| Formula | Symmetry | System | Theory | Complexity factor with 10¹⁹ electrons per cm³ at 600 K | Ratio of the best axis's peak power factor with electrons at 600 K to the worst axis's at that doping | Complexity factor with 10¹⁹ holes per cm³ at 600 K | Ratio of the best axis's peak power factor with holes at 600 K to the worst axis's at that doping |
|---|---|---|---|---|---|---|---|
| Rb3Ag3P2 | R-3m | temperature: 600, doping: 19 | r2SCAN | 2.1 | 1.3 | 2.8 | 1.4 |